According to DFT-r2SCAN, Cu1 Ni2 Sb1 (space group I4/mmm) has a Sb 5p electron count per atom (filled states) of 3.8 and an antimony 5p band centre (filled states only, Fermi level at zero) of -5.20 eV.

At the r2SCAN+U level, Ge1 Mo1 O6 Ti1 (space group P-31c) shows an EFG tensor eigenvalue Vzz for Ti of 2.23 ×10²¹ V/m², an EFG asymmetry parameter η at the Ti site of 0.02, a Ti quadrupolar coupling constant CQ (absolute value) of 13.3 MHz, a highest zero-field quadrupole resonance frequency of the Ti nuclei of 2.86 MHz, an EFG tensor eigenvalue Vzz for Ge of 0.64 ×10²¹ V/m² and an EFG asymmetry parameter η at the Ge site of 0.02.

According to DFT-r2SCAN, Mn2 Ni1 Sn3 (space group Cmmm) has a Mn 3d electron count per atom (filled states) of 5.8, a manganese 3d band centre (filled states only, Fermi level at zero) of -2.69 eV, a Ni 3d electron count per atom (filled states) of 8.9, a nickel 3d band centre (filled states only, Fermi level at zero) of -2.12 eV, a Sn 5s electron count per atom (filled states) of 1.5 and a tin 5s band centre (filled states only, Fermi level at zero) of -7.79 eV.

At the DFT-r2SCAN level, Ag4ZnAl (space group Cmmm) shows a N_4d(EF) of Ag in states/(eV·Ag atom) of 0.044, a N_3d(EF) of Zn in states/(eV·Zn atom) of 0.005 and a N_3p(EF) of Al in states/(eV·Al atom) of 0.45.

At the r2SCAN shifted to the HSE06 gap level, Cs1 Ir1 S2 (space group R-3m) shows a RI (long-wavelength limit) of 2.77, an electronic contribution to the dielectric constant of 7.68, a refractive index n (λ = 589 nm) of 3.05, a birefringence Δn at long wavelengths of 0.485, an optical anisotropy Δn (589 nm) of 0.669 and an E_onset (direct absorption, α = 1/μm) of 2.50 eV.

At the r2SCAN+U level, Hg2Co2O2(SO4)2·H2O (space group Pbcm) shows a S 3p electron count per atom (filled states) of 1.2, a centre of gravity of the occupied S 3p states with respect to the top of the valence band of -6.69 eV, an O 2p electron count per atom (filled states) of 5.0 and a centre of gravity of the occupied O 2p states with respect to the top of the valence band of -3.61 eV.

At the DFT-HSE06 level, Ca1 F8 Zn3 (space group Cm) shows a calculated smallest direct band-gap energy Eg,dir of 7.20 eV and a calculated energy gap including spin-orbit interaction of 6.40 eV.

At the DFT-r2SCAN level, Li2 Pa1 S4 Zr1 (space group P2/m) shows an absolute local spin moment on Pa including SOC of 0.93 μB and an absolute local spin moment on Zr including SOC of 0.38 μB.

According to DFT-r2SCAN, gadolinium oxide (Gd₂O₃) (space group R-3c) has a nearest-neighbour Gd–O distance of 2.28 angstrom.

At the DFT-r2SCAN level, Al1 Mn4 Ti3 (space group P4/mmm) shows a formation energy from the elements of -0.19 eV atom⁻¹.

At the DFT-r2SCAN level, Ba1 Bi1 La1 O6 Sr1 (space group Pc) shows a formation energy from the elements of -2.57 eV atom⁻¹.

At the DFT-r2SCAN level, N1 Rh2 Ti4 (space group Fd-3m) shows a bare plasma frequency ωpl of 1.80 eV, an rms band velocity at the Fermi level of 1.28 ×10⁵ m/s and a ρλ of 22.2 ×10⁻¹⁶ Ω m².

At the DFT-r2SCAN level, Ba3In (space group P63/mmc) shows a Ba 5p electron count per atom (filled states) of 6.0, a barium 5p band centre (filled states only, Fermi level at zero) of -14.55 eV, an In 5s electron count per atom (filled states) of 1.7, an indium 5s band centre (filled states only, Fermi level at zero) of -4.74 eV, an In 5p electron count per atom (filled states) of 3.6 and an indium 5p band centre (filled states only, Fermi level at zero) of -0.73 eV.

According to r2SCAN+rVV10, H2 O5 Si2 (space group C2) has a cell volume per atom of 12.1 Å^3/atom.

According to DFT-r2SCAN, LuCm(PO₄)₂ (space group I-4m2) has a formation energy from the elements of -3.19 eV atom⁻¹.

At the DFT-r2SCAN level, Ni3 Rh1 Ti3 (space group P6₃/m) shows a real permittivity ε′ at 633 nm of 9.0 and an ε″(633 nm) of 31.

According to DFT-r2SCAN, Au1 Mg3 Rh1 (space group Cmcm) has a real permittivity ε′ at 633 nm of -5.6 and an ε″(633 nm) of 12.

According to DFT-r2SCAN, Ge1 Mn1 O1 S1 (space group P4/nmm) has a N_3d(EF) of Mn in states/(eV·Mn atom) of 0.20, a N_4s(EF) of Ge in states/(eV·Ge atom) of 0.013, a N_4p(EF) of Ge in states/(eV·Ge atom) of 0.99, a N_2p(EF) of O in states/(eV·O atom) of 0.13 and a N_3p(EF) of S in states/(eV·S atom) of 0.046.

According to r2SCAN+U, Mn1 O6 Te1 Ti1 (space group P-31c) has a shear modulus of 57.8 GPa, a tensile modulus of 151 GPa, a Poisson's ratio (μ) of 0.31, a crystallographic density Dx of 5.15 g/cm3, a hydrostatic bulk modulus of 119 GPa and a universal elastic anisotropy (AU) of 0.64.

According to DFT-r2SCAN, iridium-193 Mössbauer spectra of Al2 Hf1 Ir3 (space group P4/mmm) has a site-averaged isomer shift δIS (rel. to Ir metal) of 0.12 mm/s.

According to r2SCAN+U shifted to the HSE06 gap, FeCmTeO6 (space group P-31c) has an index of refraction at 589 nm for light polarized perpendicular to the c-axis of 2.06 and a refractive index at 589 nm for light polarized along c of 2.00.

At the r2SCAN+rVV10 level, CsYMnS3 (space group Cmcm) shows a Cs 5p electron count per atom (filled states) of 6.0, a centre of gravity of the occupied Cs 5p states with respect to the top of the valence band of -7.97 eV, an Y 4d electron count per atom (filled states) of 1.8, a Mn 3d electron count per atom (filled states) of 5.4, a centre of gravity of the occupied Mn 3d states with respect to the top of the valence band of -2.40 eV and a S 3p electron count per atom (filled states) of 4.9.

At the DFT-r2SCAN level, Ga4 Pd2 Ru1 Y1 (space group R-3m) shows a K0 of 118 GPa.

At the DFT-r2SCAN level, La2MgInN (space group P4/mmm) shows an EFG tensor eigenvalue Vzz for N of 4.39 ×10²¹ V/m², an EFG asymmetry parameter η at the N site of 0.00, a N quadrupolar coupling constant CQ (absolute value) of 2.17 MHz and a highest zero-field quadrupole resonance frequency of the N nuclei of 1.63 MHz.

At the DFT-r2SCAN level, Ga1 Ir1 O6 Sr1 (space group P312) shows an absolute local spin moment on Ir including SOC of 0.60 μB.

At the r2SCAN+rVV10 shifted to the HSE06 gap level, C₁₁H₁₂F₂O₄ (space group C2) shows a n (E ∥ b, λ = 589 nm) of 1.65, a refractive index at 589 nm at 22° to the c axis of 1.66 and a n (λ = 589 nm, E at 13° to a) of 1.72.

At the DFT-r2SCAN level, Ir1 Si3 Tb1 (space group I4mm) shows an unscreened Drude plasma frequency ħω_p of 4.21 eV, a minimum unscreened plasma energy over polarizations of 4.11 eV, a position of the lowest plasmon resonance of 18.62 eV, a total solar absorptance of an opaque surface of 44 %, a visible light transmittance of a 10 nm film of 21 % and a width of the hyperbolic region of 0.00 eV.

At the DFT-HSE06 level, KNiGa₂(PO₄)₃·2H₂O (space group C2/c) shows a calculated bandgap of 5.97 eV.

According to DFT-r2SCAN, Ga1 O3 Y1 (space group R-3c) has a nearest-neighbour Ga–O distance of 1.96 angstrom and a nearest-neighbour Y–O distance of 2.22 angstrom.

At the DFT-r2SCAN level, La3 Y2 (space group R-3m) shows a lightness (L*) of 84, a CIE a* of -1, a CIE 1976 b* coordinate of 1 and a chroma C* of 1.

At the DFT-r2SCAN level, Ca1 Nb3 Se6 (space group P6₃/mcm) shows an EFG tensor eigenvalue Vzz for Ca of -2.33 ×10²¹ V/m², an EFG asymmetry parameter η at the Ca site of 0.00, a Ca quadrupolar coupling constant CQ (absolute value) of 2.30 MHz, a highest zero-field quadrupole resonance frequency of the Ca nuclei of 0.493 MHz, an EFG tensor eigenvalue Vzz for Se of -4.83 ×10²¹ V/m² and an EFG asymmetry parameter η at the Se site of 0.27.

According to DFT-r2SCAN, CaRu2SiP (space group I4mm) has a lightness (L*) of 74, a CIE a* of -4, a CIE 1976 b* coordinate of 7 and a chroma C* of 8.